First-principles data

NiIn15Sb8P8 in No. 5 was studied in r2SCAN+rVV10, where its net magnetic moment equals 0.00 μB/atom.

Within r²SCAN, Ca3Pt2Zn2P4 in No. 164 is found to have a net magnetic moment of 0.00 μB/atom.

Within r2SCAN+rVV10, Sm3GaO6 in No. 36 (remark: 4f moments left out) is found to have a net magnetic moment of 0.00 μB/atom.

Mg31AuC48 in No. 8 was studied in r²SCAN, where its net magnetic moment equals 0.00 μB/atom.

Within r²SCAN, Sc2ZnN in No. 129 is found to have a net magnetic moment of 0.27 μB/atom.

Within r2SCAN+rVV10, sigma-phase Nb2Al is found to have a net magnetic moment of 0.00 μB/atom.

Within PBE0, Sr24Ca7PdO32 in No. 160 (remark: the magnetic order is undecided) is found to have a net magnetic moment of 0.03 μB/atom.

Pt3Sn2Sb in No. 63 was studied in r²SCAN, where its net magnetic moment equals 0.00 μB/atom.

YBi17In6O36 in No. 1 was studied in r2SCANh, where its net magnetic moment equals 0.00 μB/atom.

Within r²SCAN, Ni7RhSi16 in No. 225 is found to have a net magnetic moment of 0.00 μB/atom.

Gd2Mo3O12 in No. 15 was studied in r²SCAN (remark: the magnetic order is undecided), where its net magnetic moment equals 0.82 μB/atom.

ScTiSn in I4/mmm was studied in r²SCAN, where its net magnetic moment equals 0.58 μB/atom.

LiMn(CO3)2 in No. 2 was studied in r2SCAN+U, where its net magnetic moment equals 0.00 μB/atom.

Within r²SCAN, Ba2PdCu in No. 59 is found to have a net magnetic moment of 0.00 μB/atom.

bastnäsite-(Y) (Y(CO3)F) was studied in HSE06, where its net magnetic moment equals 0.00 μB/atom.

Zn3Al2Te6 in No. 5 was studied in r2SCAN+rVV10, where its net magnetic moment equals 0.00 μB/atom.

Zr2NiGe in No. 11 was studied in r²SCAN, where its net magnetic moment equals 0.00 μB/atom.

Cs2KSb2Br9 in P-3m1 was studied in r2SCAN+rVV10, where its net magnetic moment equals 0.00 μB/atom.

fcc Ga was studied in r²SCAN, where its net magnetic moment equals 0.00 μB/atom.

Sn4Te3S in P2/c was studied in r2SCAN+rVV10, where its net magnetic moment equals 0.00 μB/atom.

Sc6NpO12 in No. 148 was studied in r²SCAN (remark: the magnetic order is undecided), where its net magnetic moment equals 0.05 μB/atom.

Within r²SCAN, Pr3Ni6Ga2 in No. 229 (remark: 4f moments left out) is found to have a net magnetic moment of 0.04 μB/atom.

TiTc2Sb in Fm-3m was studied in PBEsol, where its net magnetic moment equals 0.00 μB/atom.

AcOCl in No. 129 was studied in r2SCAN+rVV10, where its net magnetic moment equals 0.00 μB/atom.